| Crystal | Symmetry | Case | Theory | Remark | Result |
|---|---|---|---|---|---|
| Si(NH2)2(OH)-NHSiH3 + H2O reaction in aqueous solution (Si–N cleavage, silicon nitride cluster model) | - | without additional explicit water molecules, etchant 1 mol L⁻¹, associative route | r²SCAN-D4/SMD//B3LYP-D4 | this method missed its lab check | ΔG of the reactant complex vs. separated reactants (25 °C) 3.3 kJ/mol; G(TS1) − G(separated reactants) for Si–O bond formation with H transfer at 25 °C 86.2 kJ/mol; Gibbs energy of the addition intermediate at 25 °C measured from the isolated reactants -13.9 kJ/mol; free-energy change from the separated reactants to the second transition state (Si–N bond scission accompanied by hydrogen transfer) at 25 °C 74.0 kJ/mol; product-complex free energy at 25 °C, referenced to the free reactants -26.8 kJ/mol |
| clean (111) surface of nickel | - | surface Ni atom (bonded to 9 Ni, and to S of the adsorbate; 0.1 Å above the adsorbate-free surface's top heavy atom; one of 2 alike) beside reacted EtSH (split into C2H5S (on Ni) and H (on Ni)), adsorbate coverage of 1.20 per nm² | r²SCAN ΔSCF on r²SCAN+rVV10 geometries | its lab check passed, but had no case like this; its calibration, in a metal, may not carry over; other products may be lower; about the mean of a spin-split line | Ni 2p3/2 binding energy (referenced to the Fermi level, calibrated to one measured line) 852.10 eV |
| H-covered diamond(111) with one H per top C site | - | ordered monolayer of the alkyne C20H38 (C-H* + R-C≡CH → C-CH=CHR*, R = octadecyl), grafting density 4.56 molecules/nm², 1 per simulation cell | BEEF-vdW on rev-vdW-DF2 geometries | this kind of calculation missed its lab check; such changes were mostly too negative | ΔΦ (vacuum level shift, no band bending) -0.48 eV |
| antipolar orthorhombic Pbca Hf0.5Zr0.5O2 with cation fractions of 9.38% scandium and 9.38% vanadium | - | zero stress, one Hf13Zr13Sc3V3O64 special quasirandom structure (SQS) | r²SCAN+rVV10 | not checked against measurements | E − E_Pca2_1 10.5 meV per formula unit |
| reaction Rh(hfac)(CO)2* → Rh(CO)2* + hfac* on Rh(211) precovered with 10.1 H per nm² | - | 1.78 nm² cell, hfac: hexafluoroacetylacetonate | harmonic transition-state theory on RPBE//rev-vdW-DF2 | the barrier may be far too high, as the path may not begin at the reactant's lowest pose; DFT didn't follow the whole path; may be too fast, as any rise to the separated fragments isn't counted | log10 of the reactive uptake coefficient at 300 °C, excluding site blocking by the layer -12.6 |
| beta-Ga2O3 | No. 12 | complex formed by a missing O atom and Al at the Ga position, mean bond lengths 1.91 Å to the 3 Ga neighbours of the O site and 2.00 Å to the 6 O neighbours of the Ga site, net magnetization 1 μB at charge +1 and 0 μB at charge 0, metastable configuration of charge 0 | r2SCAN | one charge is never the lowest (negative U); the pair isn't bound at some charges; the host also self-traps holes; from an extrapolated curve; such barriers missed their lab check, and real ones can be far lower | E_b,p (classical, CC diagram, q = 0 before capture) 0.03 eV |
| alpha-quartz SiO2 | No. 154 | complex formed by Zr at the Si position and Zr at the Si position, charge -1, spin 1/2, about C1 symmetry, nucleus: O with 2 Si at 1.61 to 1.62 Å, 3.58 Å from the atom with the most spin | r²SCAN on HSE06 geometries | a lower, rearranged state exists | C_Q(¹⁷O) -4.99 MHz; spin-up minus spin-down electron count in the atom's Voronoi cell 0.021 electrons |
| In-Ga-O in the amorphous phase (In:Ga at. ratio 1:1) | - | Ga atom (bonded to 6 O; to 4 O without the defect; 3.82 Å from the defect) at an O vacancy (charge 0; the missing O was bonded to 1 In and 2 Ga; nearest metals In at 1.3 Å, Ga at 1.6 Å, In at 3.5 Å, Ga at 3.5 Å and Ga at 3.5 Å) | HSE06 on r²SCAN geometries | such values missed their lab check; a learned potential made the glass; includes a lasting rearrangement of the glass | ⁷¹Ga quadrupole coupling constant (C_Q) 9.2 MHz |
| a-In–Ga–Zn–O with cation ratio In:Ga:Zn = 1:4:1 | - | O atom (bonded to 3 Ga; 3.66 Å from the defect) at an O vacancy holding two H (charge +2; as one H on metal and a hydroxyl; the missing O was bonded to 3 Ga and 1 Zn; nearest metals Ga at 1.8 Å, Ga at 2.0 Å, Ga at 2.4 Å, Zn at 2.7 Å and Ga at 3.5 Å) | r2SCAN | not checked against measurements; a learned potential made the glass; without the cell's charged background, about 0.2 eV higher per unit of positive charge; with the core hole its sign may differ | O 1s binding energy shift in the initial-state approximation, relative to the O mean in the pristine film -0.35 eV; initial-state chemical shift of the O 1s XPS binding energy from the same atom's defect-free value -0.11 eV |
| α-Al2O3(0001) (hydroxylated, bridging OH: 15.3 nm⁻²) | - | band of the O-H stretch of OH bonded to two Al (the higher in wavenumber of 2 such; 2 modes per cell) at the reacting site before the step O-H* + Ru(EtCp)2 → O-Ru(EtCp)* + EtCpH, cell area 1.4 nm² | rev-vdW-DF2 | not checked against measurements | infrared intensity per cell for polarization perpendicular to the surface 20 km/mol |
| α-quartz GeO2 | P3121 | F on O's site next to Si on Ge's site, charge 0, spin 1/2, about C1 symmetry, nucleus: O with 2 Ge at 1.74 to 1.77 Å, 1.77 Å from the atom with the most spin | PBEsol on HSE06 geometries | this charge is never the stable one | ¹⁷O Fermi contact term -80.9 MHz; anisotropic part b of the ¹⁷O hyperfine interaction (A∥ = a_iso + 2b) -18.8 MHz; C_Q(¹⁷O) -6.61 MHz; spin-up minus spin-down electron count in the atom's Voronoi cell 0.120 electrons |
| HfC | No. 225 | Ru at the C position | RPBE on r²SCAN geometries | not checked against measurements | Ru impurity formation energy, referenced to bulk Ru and diamond 6.60 eV |